Formula & Space group & System & Functional & Electron work function [eV] \\
\hline
Ga2LiGe2 (101) surface & I-42d & - & DFT-r2SCAN & 3.9 \\
Li4Cu2O & P4/nmm & (113) surface & DFT-r2SCAN & 2.5 \\
ZnNiYSi2 (110) surface & I-4m2 & spin polarization neglected & DFT-PBEsol & 4.2 \\
AlNb3Mg2B12 (0001) surface & P6/mmm & - & DFT-r2SCAN & 3.7 \\
SnRh (0001) surface & P-62m & - & DFT-PBEsol & 4.5 \\
VTiC2 (010) surface & Pmmn & - & DFT-PBEsol & 4.2 \\
WRuSi & Pnma & (012) surface & DFT-r2SCAN & 4.6 \\
Sc3S4 (100) surface & Cmmm & - & DFT-r2SCAN & 4.1 \\